DFT results

PBE0-D3(BJ)/SMD//B3LYP-D4 predicts that the reaction of the HF2⁻ anion with GeH2(OH)–SiH3 (model compound for SiGe) that cleaves the Ge–Si linkage in water (adduct-free direct pathway, 1 M etchant, 3 added explicit waters) (remark: this method missed its lab check) has a Gibbs free energy of association of the separated reactants into the reactant complex at 25 °C of 21.6 kJ mol⁻¹, a ΔG(TS1) vs. separated reactants (Ge-F forms, Ge-Si breaks, 25 °C) of 143.1 kJ mol⁻¹, a G(intermediate) − G(separated reactants) at 25 °C (bond broken, new group on the center) of 137.7 kJ mol⁻¹, a free energy of the second transition state (2 hydrogen transfers) with respect to the isolated reactants at 25 °C of 138.8 kJ mol⁻¹ and a ΔG of the product complex vs. separated reactants (25 °C) of 8.7 kJ mol⁻¹. optB88-vdW on rev-vdW-DF2 geometries gives an ordered monolayer of the phosphonic acid C11H25O3P (R-PO(OH)2 → RPO3H* + ½ H2, R = undecyl) on clean Cu(100) (3.94 molecules per square nanometre, with 1 in the computational cell) (remark: this kind of calculation missed its lab check; such changes were mostly too negative; noisy by about 0.05 eV) a work-function modification Δϕ due to the coating of -1.34 eV. r2SCAN+rVV10//rev-vdW-DF2 predicts that the reaction ScCp2Cl* + Al(N(CH3)2)2* → ScCp2* + Al(N(CH3)2)2Cl* on Al/Sc-terminated Al3Sc(111) (remark: this method puts whole depositions too far uphill) has a ΔE of reaction with adsorbates at infinite separation of -0.10 eV. PBEsol ΔSCF on HSE06 geometries gives a Si atom (bonded to 4 O at 1.62 to 1.63 Å; 5.8 Å into the amorphous SiO2 from the interface) in a stack of a-SiO2/(001) β-Ga2O3 heterostructure (remark: atoms' shifts narrowly missed their lab check; one small model of the interface; the frozen core made Si's shifts 12% too large in test molecules) a Si 2p core-level shift with respect to the mean binding energy in the a-SiO2 interior of 0.01 eV, an initial-state (IS) term of the Si 2p core-level shift (CLS) with the mean line inside the amorphous SiO2 taken as zero of 0.02 eV and a final-state part of the Si 2p CLS (vs. a-SiO2 interior mean) of -0.01 eV. a collision-limit estimate on ωB97M(2)//PBE0-D3(BJ) predicts that the gas-phase reaction MnEt(CO)5 → Mn(CO)5 + Et (remark: not checked against measurements) has a log10 of the upper-bound first-order rate constant (s⁻¹) in the high-pressure limit at 200 °C of -2.1, a log10 of the upper-bound first-order rate constant (s⁻¹) in the high-pressure limit at 300 °C of 1.7 and a log10 of the upper-bound first-order rate constant (s⁻¹) in the high-pressure limit at 400 °C of 4.4. PBEsol predicts that randomly placed interstitial N atoms in CoSi [P213] (6.2 per 100 lattice sites) has a typical N–N nearest-neighbor distance of 3.19 Å, a typical interatomic distance from nitrogen to the closest cobalt atom of 1.83 Å, a typical interatomic distance from nitrogen to the closest silicon atom of 1.72 Å, a typical Co–Co nearest-neighbor distance of 2.65 Å, a typical interatomic distance from cobalt to the closest silicon atom of 2.28 Å and a typical Si–Si nearest-neighbor distance of 2.64 Å. RPBE predicts that C on Si's site in ZrSi2 [Cmcm] (the 4c Si site whose nearest neighbor is Si at 2.60 Å) (remark: not checked against measurements) has a formation energy relative to the most stable C site in the extreme Zr-rich limit, where a native defect has zero formation energy of 1.20 eV, a formation energy relative to the most stable C site in the extreme Si-rich limit, where a native defect has zero formation energy of 2.42 eV and a formation energy relative to the most stable C site, at the midpoint of the chemical potential range of 1.20 eV. LAK on r2SCAN geometries predicts that an In atom (with a share of the trapped electrons; neighbours O at 2.07, 2.19, 2.37, 2.37 and 2.46 Å; nearest metal Zn at 2.71 Å; 2.0 Å from the defect) at an O vacancy (charge 0; the missing O was bonded to 1 In and 3 Zn; nearest metals Zn at 1.7 Å, Zn at 1.9 Å, In at 2.0 Å, Zn at 2.5 Å and Ga at 3.5 Å) in amorphous form of InGaZnO4 (remark: such values missed their lab check, which had only other elements; a learned potential made the glass; it may ionize in a larger cell) has a C_Q(¹¹⁵In) of -322 MHz and a quadrupolar asymmetry of 0.73. r²SCAN gives wurtzite-type ZnO with magnesium substituted on 50% of the cation sites ((0001) film with ε_xx = ε_yy = -3% in the film plane, one Zn24Mg24O48 SQS supercell, all dipoles reversed together via the layered hexagonal structure) (remark: not checked against measurements) a polarization reversal barrier of 364.2 meV per formula unit and an energy of the switched state relative to the initial state, with the dopant sites unchanged of -0.1 meV per formula unit. r2SCAN + harmonic transition-state theory gives an N dangling bond (backed by two Si) near the interface of Si3N4 on Si(001) (0.0 Å into the Si from interface 2, total charge +1, reaction: among the atoms of N-H + H in a bond of the channel, a step that breaks Si-H and Si-H and forms Si-Si and N-H) (remark: one path at one site in one model; a more direct path may be much lower; only H's modes are counted; no tunnelling; the same calculation in HSE06 missed its lab check) a reverse-rate isotope ratio, H over D, at T = 125 °C of 5.1 and a reverse-rate isotope ratio, H over D, at T = 400 °C of 2.7. RPBE on r2SCAN geometries predicts that magnesium in place of an titanium atom in amorphous Ti42C17N41 (averaged over sites) (remark: not checked against measurements; a learned potential made the glass; some hops differ from the host atom's; sites were chosen for an easy hop of the host's atom) has a solute–vacancy binding energy for an adjacent Ti vacancy (positive = attraction) of 0.22 eV and a vacancy-hop activation energy relative to Ti self-diffusion (migration barrier difference minus binding energy) of -1.12 eV. ωB97M-V//ωB97X-D3(BJ) predicts that the dissociation of Au(PH3)⁺ into Au⁺ and PH3 in the gas phase (remark: not checked against measurements; unsure, as CCSD(T) disagrees) has a ΔE_diss(0 K) of 3.21 eV. scalar-relativistic MP2 predicts that the He + Ga system (two neutral atoms in free space) (ΔE = E_pair − ΣE_atom, lowest electronic state identified) (remark: not checked against measurements) has an interatomic potential at 0.3 Å of 523.5 eV, an interatomic potential at 0.35 Å of 356.9 eV, an interatomic potential at 0.4 Å of 254.3 eV, an interatomic potential at 0.45 Å of 187.9 eV, an interatomic potential at 0.5 Å of 142.7 eV and an interatomic potential at 0.6 Å of 85.72 eV. HSE06-D3(BJ)//r2SCAN+rVV10 gives the reaction Ru(tmm)(CO)3 → Ru(tmm)(CO)2* + CO (Ru(tmm)(CO)3 = tricarbonyl(trimethylenemethane)ruthenium) at a full inhibitor layer of butyltrihydroxysilane (bound by Si(nBu)(OH)3 → SiC4H11O3* + H*; 2.8 per nm²) on methylated amorphous SiO2 as a model for SiOCH, with 2.8 Si–CH3 nm⁻² and 1.4 OH nm⁻² (A = 1.45 nm² per cell) (remark: not checked against measurements; a surface atom is drawn up, over an unknown barrier; one patch of a glass that a learned potential made; the slab may have a lower form) an energy change of reaction from isolated reactants to adsorbed products of 1.38 eV and a reaction energy from the separated reactants to the separated products of 1.39 eV. r2SCAN+rVV10 predicts that wurtzite-structure AlN containing 8.33 at.% calcium and 8.33 at.% silicon relative to total cations ((0001) thin film under -3% biaxial strain, one quasirandom Al40Ca4Si4N48 supercell, monodomain state) has a clamped-ion e33 of -0.57 C/m2, a piezoelectric tensor component e33, internal-displacement contribution of 1.53 C/m2 and a clamped-ion elastic stiffness C33 of 508 GPa. r2SCAN-D4//ωB97X-D3(BJ) gives the gas-phase ion-pair formation e⁻ + Si(CH2Ph)Cl3 → Si(CH2Ph)Cl2⁺ (rearranged) + Cl⁻ + e⁻ (remark: not checked against measurements) a thermodynamic threshold energy at 0 K of 7.88 eV. transition-state theory on optB88-vdW//r2SCAN+rVV10 (no better than guessing on published processes) gives the initial uptake of bis(cyclopentadienyl)ruthenium after the inhibitor aniline (100 Pa; a layer with a one-molecule gap in each cell wherever it stays) on bare TiN(100) substrate compared with an amorphous Si3N4 substrate exposing 4.3 NH2 and 4.3 NH sites per nm² (10 Pa precursor partial pressure) (remark: r2SCAN+rVV10 missed its lab check on sticking probabilities; first steps on ideal surfaces, not a film's selectivity; one patch of a glass that a learned potential made; the slab has a lower form; this approach missed its lab check on selectivity; uptake on TiN(100) is rough) a log10(rate on TiN(100) / rate on Si3N4) at 150 °C of 21.8 and a log10(rate on TiN(100) / rate on Si3N4) at 350 °C of 14.8. DD-PBE0 on HSE06 geometries predicts that a substitutional Ti impurity at the Si site (TiSi) in beta-Si3N4 (charge -1, spin 1/2, about Cs symmetry, nucleus: Ti with 4 N at 1.93 to 1.99 Å, part of the defect and with the most spin) has a local spin population from Voronoi analysis of 0.842 electrons. r2SCAN on r2SCAN+rVV10 geometries gives a C atom (bonded to 3 H and N) of intact adsorbed MeNH2 on clean RuAl(110) slab (adsorbate coverage of 1.00 per nm²) a net Bader charge of the carbon atom in the ground state of 0.32 e, a Bader atomic charge q(C) in the core-hole final state, hole charge counted of -0.81 e and a gain in QTAIM electron population of the adsorbate due to the core hole (exaggerates the charge transfer) of 0.39. r²SCAN gives N at the coincidence interface of Mo(110) with bcc Ta(110) (one solute atom per 0.63 nm², matched at 9:8 surface cells, rotated by 19.5°, Ta strained by 1.1% and 1.1%) (remark: not checked against measurements; an idealized interface, with no sites tried inside the Ta; an atom of the conductor has entered the other material) a free-surface segregation energy from an interstitial site in bulk Mo (negative if bound) (solute on the Ta fracture surface) of -3.94 eV. r²SCAN gives Ni on Si's site in diamond cubic Si [Fd-3m] (net spin 1 μB at charge -1 and 2 μB at charge -2) (remark: the spin is unsure; one charge would lose its carrier to a band; such values missed their lab check) a structural relaxation energy of the q = -1 state from the atomic positions of the q = -2 state of 0.10 eV, a Huang–Rhys S of the final charge state -1 after a vertical transition at the geometry of charge state -2 of 4.7, an effective phonon energy at charge -1, -1/-2 configuration coordinate of 21 meV, a structural relaxation energy of the q = -2 state from the atomic positions of the q = -1 state of 0.10 eV, a Huang–Rhys S of the final charge state -2 after a vertical transition at the geometry of charge state -1 of 4.9 and an effective phonon energy at charge -2, -1/-2 configuration coordinate of 21 meV. HSE06 on r2SCAN geometries gives a Zn atom (bonded to 4 O; 3.61 Å from the defect) at interstitial H (charge -1; as H on metal; nearest metals Ga at 1.5 Å, Zn at 2.5 Å, In at 2.5 Å, Ga at 3.0 Å and Zn at 3.4 Å) in amorphous indium gallium zinc oxide with an atomic ratio of In:Ga:Zn = 1:3:2 (remark: such values missed their lab check; a learned potential made the glass; usually not the lowest form at this charge; the sign means little, as η is near 1) a ⁶⁷Zn NQCC (C_Q) of 18.3 MHz. LDA on r2SCAN+rVV10 geometries predicts that the (100) 180° DW in polar Pca21-phase ZrO2 (tetragonal displacement pattern conserved, zero shift between polar layers, (ε_a, ε_b) = (-1.5%, 0%) perpendicular to P) (remark: not checked against measurements) has a domain wall energy of 192.4 mJ/m² and a barrier for the whole wall to move one step, with oxygen staying in its cation tetrahedron of 55.9 mJ/m². r2SCAN on r2SCAN+rVV10 geometries predicts that an O atom (bonded to C; one of 6 alike) of intact adsorbed dicobalt hexacarbonyl tert-butylacetylene on Ir(111)-(2×2) with 0.25 ML of O in fcc sites (adsorbate coverage of 0.98 per nm²) (remark: at best metastable, as a reacted form is lower) has a net Bader charge of the oxygen atom in the ground state of -1.14 e and an initial-state ΔBE(O 1s) range across like atoms (max − min) of 0.43 eV. PBEsol on HSE06 geometries predicts that a substitutional Cr impurity at the Ga site (CrGa) in monoclinic Ga2O3 (charge +2, spin 1/2, on the Ga site with 4 O at a mean 1.84 Å, about Cs symmetry, nucleus: Ga with 6 O at 1.91 to 2.13 Å, 3.44 Å from the atom with the most spin, mean of 2 alike) (remark: the isotropic part lacks core polarization) has an isotropic hf interaction constant a of ⁶⁹Ga of 57.1 MHz and an axial hyperfine coupling constant b of ⁶⁹Ga (with A∥ = a + 2b) of 2.62 MHz. r2SCAN-D4//ωB97X-D3(BJ) predicts that the gas-phase dissociative electron attachment e⁻ + V(O)Me2 → V(O)Me⁻ + CH3 (remark: not checked against measurements) has a thermodynamic threshold energy at 0 K of 1.35 eV. a collision-limit estimate on PBE0-D3(BJ) with Lindemann falloff gives the gas-phase reaction BH2N(C(CH3)(NCH(CH3)2))(CH(CH3)2) → BH2N(C(CH3)(NCH(CH3)2))(CHCH3) + CH3 (remark: not checked against measurements) a log10 of the upper limit to the rate constant in s⁻¹ at 300 °C in 100 Pa of N2 of -8.9. HSE06 on r2SCAN geometries predicts that an O vacancy (charge +1; the missing O was bonded to 3 In; nearest metals In at 1.8 Å, In at 2.3 Å, In at 2.7 Å, In at 3.8 Å and In at 3.9 Å) in amorphous indium gallium zinc oxide with an atomic ratio of In:Ga:Zn = 4:1:1 (remark: not checked against measurements; a learned potential made the glass; it may ionize in a larger cell; this form is never the stable one in HSE06) has an rms width of the whole ESR spectrum from In, Ga and H hyperfine coupling of 239.8 mT, a residual In, Ga and H hyperfine-induced ESR width without the dominant nucleus (SD of the full spectrum about its centre) of 148.2 mT and a PR_spin (fraction of cell, ≈170 atoms) of 0.069. rev-vdW-DF2 gives the Mo(110) slab with a single Nb-for-Mo substitution at 2.1 Å depth (remark: this method missed its lab check on pure metals) a substitutional formation energy E_form (Nb supplied by solid niobium, Mo removed to solid molybdenum) of -0.37 eV and a segregation energy relative to the equivalent site 4.4 Å below the surface (negative if this site is favored) of 0.02 eV. B3LYP-D4/C-PCM gives the intermediate in the aqueous cleavage of the Si-Si bond of SiH-Si at a corner of a ten-atom cage cut from silicon and capped with H, as on a (111) face (a cluster model of silicon) by OH⁻ (3 further explicit waters, etchant at 1 mol/L, direct path with no adduct; at this point: with the bond broken and a new group on the center) a length of the Si–Si bond to the leaving group of 2.933 Å, a length of the new Si-O bond of 1.739 Å and a bond angle between the newly attached and departing groups of 173 deg. r²SCAN gives the Mo interstitial (Mo(i)) in monoclinic HfO2 [P21/c, No. 14] (μ_tot(q = +3) = 1 μB, μ_tot(q = +2) = 2 μB, q = +2 in a metastable atomic configuration) (remark: a lower electronic state was found; the host also self-traps holes; such values missed their lab check) a PL band width W(0 K) for hole capture by the +2 state of 0.43 eV. r2SCAN+rVV10 gives one Bi atom on free-standing monolayer 1H-MoTe2 with one Mo vacancy (at its deepest site) a normal distance to the central plane of the 2D layer of 0.00 Å, an atoms-in-molecules (AIM) charge on Bi of 0.77 e, a Hirshfeld atomic spin moment, Bi of 0.00 μB, a net spin moment of 1 μB and a minimum Bi–Te distance of 2.97 Å.